SevenNet-l3i5 (machine-learned potential) gives the trigonal AlGa2PAs2 (11-20) surface in P3m1 (film thickness 8.0 Å) a surface energy of 0.64 J/m².
DFT (PBE) predicts that the tetragonal Sc2AlN3 (001) surface in I4/mmm (film thickness 6.5 Å) has a surface energy of 0.91 J/m².
PET-OMat-S (machine-learned potential) gives the rhombohedral Sn2SeTe (11-20) surface in R-3m (film thickness 6.5 Å) a surface energy of 0.41 J/m².
DFT (PBE) gives the CuPt-ordered GaInAs2 (11-20) surface (film thickness 6.3 Å) a surface energy of 0.49 J/m².
DFT (PBEsol) gives the tetragonal MgC2 (001) surface in I4/mmm (film thickness 14.1 Å) a surface energy of 1.08 J/m².
EAM (force field) gives the orthorhombic NiCo2Fe3 (010) surface in Cmmm (film thickness 5.8 Å) a surface energy of 1.73 J/m².
DFT-LDA gives the (010) surface of Ti2Ni2GeSi in P21/m (7.3 Å film) (remark: doubtful: it includes the strain energy of another functional's geometry) a surface energy of 2.86 J/m².
AM05 gives the hexagonal Cr2CO (11-20) surface in P-6m2 (film thickness 5.4 Å) (remark: doubtful: it includes the strain energy of another functional's geometry) a surface energy of 2.20 J/m².
EAM (force field) predicts that the bcc Ta (001) surface (film thickness 9.8 Å) has a surface energy of 2.03 J/m². As measured, Ta (Im-3m) has a mean surface energy of 2.5 J/m² (solid-vapor, at the melting point).
MACE-MPA-0 (machine-learned potential) predicts that the A-type Y2O3 (11-20) surface in P-3m1 (film thickness 5.5 Å) has a surface energy of 1.47 J/m². When Y2O3 (cubic, Ia-3) is measured, the mean surface energy is 1.66 J/m² (surface enthalpy).
r2SCAN meta-GGA predicts that the trigonal FeCuOSe (11-20) surface in P3m1 (film thickness 7.0 Å) (remark: not the ground state; doubtful: it includes the strain energy of another functional's geometry) has a surface energy of 0.11 J/m².
PET-OMat-S (machine-learned potential) predicts that the (001) surface of Ta2NbC3 in Immm (9.4 Å film) has a surface energy of 2.91 J/m².